Simulation summary

PBE0-D3(BJ)/SMD//B3LYP-D4 gives the breaking of the Si–N linkage by the HF2⁻ ion in water for hydrogen-rich nitride or polysilazane modeled as the SiH(NH2)2-NHSiH3 cluster (3 extra explicit H2O, [etchant] = 1 M, associative pathway) (remark: this method missed its lab check) a ΔG(separated reactants → reactant complex) at 25 °C of 18.9 kJ/mol, a G_rel of the 1st TS (forming Si–F bond, 25 °C, zero at separated reactants) of 36.4 kJ/mol, a free energy of intermediate 1 (adduct) at 25 °C with respect to the separated reactants of -32.4 kJ/mol, a ΔG of TS2 vs. separated reactants (Si–F formation, 25 °C) of 37.3 kJ/mol, a Gibbs free energy change from the separated reactants to the second intermediate, an adduct, at 25 °C of 10.2 kJ/mol and a G(TS3, H transfer) − G(isolated reactants) at 25 °C of 22.5 kJ/mol.
PBE0-D3(BJ)/SMD//B3LYP-D4 predicts that the Si–F bond-breaking reaction of Si(SiH3)3–F, a cluster model for Si following halogen-based etching, with OH⁻(aq) (2 extra explicit H2O, [etchant] = 1 M, associative pathway) (remark: this method missed its lab check) has a ΔG(separated reactants → reactant complex) at 25 °C of 34.2 kJ/mol, a ΔG(separated reactants → intermediate adduct) at 25 °C of -19.1 kJ/mol, a Gibbs free energy of TS2 (Si–F bond cleavage) relative to the separated reactants at 25 °C of -8.0 kJ/mol and a Gibbs free energy of the product complex relative to the separated reactants at 25 °C of -49.6 kJ/mol.
r2SCAN-D4/SMD//B3LYP-D4 predicts that aqueous-phase Ge–F bond scission of [GeF4-F]⁻ by OH⁻ (3 extra explicit H2O, [etchant] = 1 M, associative pathway) (remark: this method missed its lab check; continuum solvation is poor at so high a charge) has a ΔG(separated reactants → reactant complex) at 25 °C of 34.4 kJ/mol, a G_rel of the Ge–O bond-forming, H-transfer transition state TS1 (25 °C, zero at separated reactants) of 38.6 kJ/mol, a ΔG(separated reactants → intermediate adduct) at 25 °C of -75.3 kJ/mol, a Gibbs free energy of TS2 (Ge–F bond cleavage) relative to the separated reactants at 25 °C of -16.5 kJ/mol and a Gibbs free energy of the product complex relative to the separated reactants at 25 °C of -56.1 kJ/mol.
LC-ωPBE-D3(BJ)/SMD//B3LYP-D4 predicts that Si–Si bond cleavage in the SiGe cluster model SiH2(OH)-Si(SiH3)2GeH3 by F⁻ in aqueous solution (3 extra explicit H2O, [etchant] = 1 M, associative pathway) (remark: this method missed its lab check) has a ΔG(separated reactants → reactant complex) at 25 °C of 21.6 kJ/mol, a G_rel of the 1st TS (forming Si–F bond, 25 °C, zero at separated reactants) of 44.3 kJ/mol, a free energy of intermediate 1 (adduct) at 25 °C with respect to the separated reactants of 38.6 kJ/mol, a Gibbs free energy of the second intermediate (bond cleaved, new group on the central atom) relative to the separated reactants at 25 °C of 44.4 kJ/mol, a G(TS3, H transfer) − G(isolated reactants) at 25 °C of 48.5 kJ/mol and a Gibbs free energy of the product complex relative to the separated reactants at 25 °C of -30.1 kJ/mol.